formula & symmetry & case & method & remark & ²⁷Al Fermi contact coupling A$_{iso}$ [MHz] & b(²⁷Al) = (A$_{∥}$ − A$_{iso}$)/2 [MHz] \\
\hline
wurtzite AlN & P63mc & Zr on Al's site, charge 0, spin 1/2, about Cs symmetry, nucleus: Al with 4 N at 1.85 to 1.90 Å, 3.25 Å from the atom with the most spin, mean of 2 alike & HSE & the isotropic part lacks core polarization & 5.31 & 0.73 \\